Simulation summary

DFT (LDA) run on NaLiTi2O4 in C2/m, (010) surface, 4.4 Å film finished: calculated band gap = 0.00 eV
rSCAN run on MgO in Fm-3m, (001) surface, 8.4 Å film finished: calculated band gap = 4.22 eV; vs expt.: bulk MgO (Fm-3m): band gap 7.8 eV (direct)